Calculated properties

Calculations on a (010)-oriented C1 Ge2 Si1 surface [No. 8] (4.7 Å thick film) with MACE-MPA-0 (machine-learned potential) yield a surface energy of 0.7 J/m2.